Computed values

Task: estimate the DD-PBE0 on HSE06 geometries result for Hf on In's site next to a vacancy of In in bixbyite In2O3 (space group Ia-3) (charge -1, spin 1/2, on the In site with 6 O at a mean 2.18 Å and the In site with 6 O at a mean 2.19 Å, about C1 symmetry, nucleus: In with 6 O at 2.14 to 2.20 Å, 4.5 Å from the atom with the most spin) (remark: this charge is never the stable one; the isotropic part lacks core polarization).
Answer: isotropic ¹¹⁵In hyperfine coupling a -21.8 MHz and axial ¹¹⁵In hyperfine coupling b (A∥ = a + 2b) 1.16 MHz